When an Al-on-Ga substitution (site 2 of 3) in Sr2Au3Ga4Sb [C222] (sublattice concentration 1/12) is calculated with PBEsol, the c is 10.98 Å, the average nearest-neighbor distance at the 4-coordinate dopant site is 2.581 Å and the change in average atomic volume is -0.192 %.